First-principles data

## α-Al2O3 (space group R-3c), Re on Al's site, charge +1, 3 unpaired electrons
DFT (PBEsol) results
Re–O interatomic distance (3 closest O neighbours): 1.98 Å
radial force constant kr between Re and each of its 3 nearest O neighbours: 15.6 eV/Å²
Re–O distance (4th to 6th nearest O atoms): 2.03 Å
k_stretch(Re–O) for the 4th–6th nearest O: 11.8 eV/Å²